[WC] BaScPd2Ga2 intermetallic in P-3m1: density of states within about 0.2 eV of the Fermi level = 0.761 states/eV per atom
[HSE06] Li2TlCl3 (lithium thallium chloride) in Immm (remark: without LO-TO splitting): highest zone-center phonon = 339 cm-1
[r²SCAN] L12 Au3Cu: resistivity at 300 K = 5.1 μΩ cm [observed: resistivity = 3.7 μΩ cm (ordered L1_2, 298 K, phonon part only, residual resistivity subtracted)]
[PET-OMat-S (machine-learned potential)] SrPd4In intermetallic in F-43m: lowest optical phonon at the zone centre (negative if imaginary) = 47.55 cm⁻¹
[PBEsol] CoPtF6 (cobalt platinum fluoride) in R-3, +1.6% equibiaxial strain in (10-10): largest spin moment on one atom = 2.589 μB, energy relative to the unstrained cell = 1.673 meV/atom, mean in-plane stress, positive in tension = 1.351 GPa
[optB86b-vdW] ScPdCuGe2 (scandium palladium copper germanide) in I-4m2, -1.2% equibiaxial strain in (001): volume = 16.4 Å³/atom
[HSE06] HfRuCoZn intermetallic in F-43m: density of states within about 0.2 eV of the Fermi level = 0.526 states/eV per atom, mean Fermi velocity = 5.390 10⁵ m/s, shear modulus (Hill average) = 73.76 GPa, Young's modulus (Hill average) = 195.4 GPa, elastic constant C11 = 272.1 GPa, elastic constant C12 = 142.3 GPa
[PET-MAD-S 1.6+D3(BJ) (machine-learned potential)] InAlGa2TeSe3 in Cm, +1.6% biaxial strain in the (100) plane, other dimensions held: energy relative to the unstrained cell = 4.202 meV/atom, mean in-plane stress, positive in tension = 1.506 GPa